We ran r2SCAN+D3(BJ) on HfZr3SSe7 (P3m1, no. 156) and found that its lattice constant a is 3.762 Å, its lattice constant c is 24.56 Å, its density is 5.718 g/cm³ and its mean distance to the nearest neighbour is 2.662 Å.
When BeHg3S4 (I-42m, no. 121) (+1% biaxial strain in the (001) plane) is calculated with r²SCAN, the lowest optical phonon at the zone centre (negative if imaginary) is 28.73 cm⁻¹.